{"formula": "α-thorium silicate", "case": "neutral Th monovacancy, 36-atom cell, chemical potentials of the pure elements", "xc": "DFT (PBEsol)", "formation enthalpy [eV]": 19.3}
{"formula": "rhombohedral Sn6CuAuAg4", "sg": "R-3", "xc": "RPBE", "calculated electronic band gap [eV]": 0.0}
{"formula": "TaC", "sg": "P63mc", "case": "neutral Ta vacancy (site 2 of 2), 32-atom cell, Ta-rich", "xc": "PW91", "remark": "doubtful: it includes the strain energy of another functional's geometry", "formation enthalpy [eV]": 3.9}
{"formula": "trigonal CdZn2Mg3O6(10-10) slab", "sg": "P31m", "case": "thickness t = 5.0 Å", "xc": "DFT (PBEsol)", "surface energy per unit area [J/m²]": 1.2}